Task: estimate the SevenNet-l3i5 (machine-learned potential) result for diopside (CaMgSi2O6) (C2/c).
Answer: ΔE_f -2.93 eV per atom
In experiments on it, the formation enthalpy is -3200.6 kJ/mol (diopside, 298 K).

Task: estimate the PBE+D3(BJ) result for ZrPtSe4 (P2/m).
Answer: ΔE_f -0.76 eV per atom

Task: estimate the DFT (r2SCAN) result for K4CdAsP (R3m).
Answer: ΔE_f -0.51 eV per atom

Task: estimate the PBE+D3(BJ) result for Cu2CdGeO4 (P-3m1).
Answer: ΔE_f -0.64 eV per atom

Task: estimate the DFT-LDA result for Pb5C3Ge2 (R3m).
Answer: ΔE_f 0.57 eV per atom

Task: estimate the DFT (PBE) result for In2GaAlAs4 (Cm).
Answer: ΔE_f -0.32 eV per atom

Task: estimate the MACE-MPA-0 (machine-learned potential) result for In2GaAlN4 (P-42m).
Answer: ΔE_f -0.43 eV per atom

Q: What does PET-OMat-S (machine-learned potential) give for Cd3Hg3Zn2Se8 (Cmm2)?
A: The ΔE_f is -0.47 eV per atom.